Computed values

CoO (C2/m)
functional: r²SCAN+U
highest magnetic moment on any atom: 2.58 Bohr magnetons
energy gain of the FM state over the most stable alternative spin configuration: -56 meV per magnetic atom
measured: CoO (rock salt, Fm-3m): ordered moment = 3.8 μB (for Co)

FeTiCl₅ (C2/m, monoclinic)
functional: r²SCAN+U+rVV10
highest magnetic moment on any atom: 3.59 Bohr magnetons
net magnetization: 0.00 T
energy gain of the FM state over the most stable alternative spin configuration: -5 meV per magnetic atom

Cu₃O₄ (Fm3̄m, cubic)
functional: r2SCAN meta-GGA
highest magnetic moment on any atom: 0.20 Bohr magnetons
net magnetization: 0.13 T
abs(P(EF)): 65 %
energy gain of the FM state over the most stable alternative spin configuration: 4.6 meV per magnetic atom

wadsleyite-type manganese(II) orthogermanate
functional: r²SCAN+U
highest magnetic moment on any atom: 4.23 Bohr magnetons
net magnetization: 0.00 T
energy gain of the FM state over the most stable alternative spin configuration: -50 meV per magnetic atom

Ca₂CoRuO₅ (Cc, monoclinic)
functional: r²SCAN+U
highest magnetic moment on any atom: 2.42 Bohr magnetons
net magnetization: 0.10 T
abs(P(EF)): 100 %

Cu₃W₂Re₂O₁₂ (C2/m, monoclinic)
functional: r2SCAN meta-GGA
highest magnetic moment on any atom: 0.84 Bohr magnetons
net magnetization: 0.00 T
abs(P(EF)): 0.0 %
energy gain of the FM state over the most stable alternative spin configuration: -48 meV per magnetic atom

Ba3Ni2O4(PO4)2 (C2/m)
functional: r²SCAN+U
remark: the magnetic order is undecided
highest magnetic moment on any atom: 0.89 Bohr magnetons

VMn₂Co₃As₃ (C222₁, orthorhombic)
functional: r2SCAN meta-GGA
highest magnetic moment on any atom: 3.64 Bohr magnetons
net magnetization: 0.65 T
abs(P(EF)): 100 %
energy gain of the FM state over the most stable alternative spin configuration: 53 meV per magnetic atom

manganous bromide (MnBr₂) (P1̄, triclinic)
functional: r²SCAN+rVV10
highest magnetic moment on any atom: 4.47 Bohr magnetons
net magnetization: 0.00 T
energy gain of the FM state over the most stable alternative spin configuration: -28 meV per magnetic atom
measured: MnBr2 (CdI2 type, P-3m1): ordered moment = 5 μB (for Mn)

GdU₂SbO₄ (P4/mmm, tetragonal)
functional: r2SCAN meta-GGA
highest magnetic moment on any atom: 6.88 Bohr magnetons
net magnetization: 0.00 T
energy gain of the FM state over the most stable alternative spin configuration: -10 meV per magnetic atom

MnNiAs₂ (P3̄m1, trigonal)
functional: r2SCAN meta-GGA
highest magnetic moment on any atom: 3.52 Bohr magnetons
net magnetization: 0.00 T
abs(P(EF)): 0.0 %
energy gain of the FM state over the most stable alternative spin configuration: -76 meV per magnetic atom

SrCrF₄ (I4/mcm, tetragonal)
functional: HSE06 hybrid DFT
highest magnetic moment on any atom: 3.08 Bohr magnetons
net magnetization: 0.52 T
energy gain of the FM state over the most stable alternative spin configuration: 0.0 meV per magnetic atom

ordered MnBr₀.₅Cl₁.₅ (P2₁, monoclinic)
functional: r²SCAN+U+rVV10
highest magnetic moment on any atom: 4.47 Bohr magnetons
net magnetization: 0.00 T
energy gain of the FM state over the most stable alternative spin configuration: -31 meV per magnetic atom

Nb2Ni3Si (P63/mmc)
functional: r2SCAN meta-GGA
highest magnetic moment on any atom: 0.56 Bohr magnetons
net magnetization: 0.46 T
abs(P(EF)): 16 %

B2 ScMg
functional: r2SCAN meta-GGA
highest magnetic moment on any atom: 0.13 Bohr magnetons
abs(P(EF)): 1 %

InMoF6 (R-3)
functional: r²SCAN+U
remark: the magnetic order is undecided
highest magnetic moment on any atom: 1.77 Bohr magnetons
net magnetization: 0.30 T
energy gain of the FM state over the most stable alternative spin configuration: 0.0 meV per magnetic atom

ScTiCu₂ (P4/mmm, tetragonal)
functional: DFT (PBE)
highest magnetic moment on any atom: 0.46 Bohr magnetons
net magnetization: 0.00 T
abs(P(EF)): 0.0 %
energy gain of the FM state over the most stable alternative spin configuration: -6.1 meV per magnetic atom

KMn₂F₇ (C2/c, monoclinic)
functional: r²SCAN+U
highest magnetic moment on any atom: 3.34 Bohr magnetons
net magnetization: 0.62 T
energy gain of the FM state over the most stable alternative spin configuration: 20 meV per magnetic atom

ZrTiGe (I4/mmm, tetragonal)
functional: DFT (PBE)
highest magnetic moment on any atom: 0.18 Bohr magnetons
net magnetization: 0.05 T
abs(P(EF)): 3 %
energy gain of the FM state over the most stable alternative spin configuration: 0.0 meV per magnetic atom

Co₃Fe₉O₁₆ (P4̄m2, tetragonal)
functional: r²SCAN+U
highest magnetic moment on any atom: 4.00 Bohr magnetons
net magnetization: 1.04 T
energy gain of the FM state over the most stable alternative spin configuration: -95 meV per magnetic atom

ZrMoI₂Cl₅ (Pc, monoclinic)
functional: r²SCAN+U
highest magnetic moment on any atom: 2.16 Bohr magnetons
net magnetization: 0.00 T
energy gain of the FM state over the most stable alternative spin configuration: -123 meV per magnetic atom

Fe3Mo2O10 (P-1)
functional: r²SCAN+U
highest magnetic moment on any atom: 3.89 Bohr magnetons
net magnetization: 0.00 T
energy gain of the FM state over the most stable alternative spin configuration: -71 meV per magnetic atom

MnFeSc₂O₆ (P2₁/c, monoclinic)
functional: r2SCAN meta-GGA
highest magnetic moment on any atom: 3.77 Bohr magnetons
net magnetization: 0.00 T
energy gain of the FM state over the most stable alternative spin configuration: -125 meV per magnetic atom

Li₂Mn₂OS₂ (I4/mmm, tetragonal)
functional: r2SCAN meta-GGA
highest magnetic moment on any atom: 3.90 Bohr magnetons
net magnetization: 0.00 T
energy gain of the FM state over the most stable alternative spin configuration: -162 meV per magnetic atom